Calculated properties

PET-OMAD-S+D3(BJ) (machine-learned potential) predicts that orthorhombic silicon disulfide (Ibam) has a lowest ω_opt(Γ) (< 0 if imaginary) of 90.80 cm^-1.
PBEsol predicts that ScBiAs2O8 (Pnc2) has a compression modulus of 138 GPa.